Simulation summary

Compound	Space group	Case	Functional	E_surf [J/m^2]
CaCoSc2SbI4(11-20) surface	R3m	nonmagnetic calculation	r²SCAN+rVV10	0.7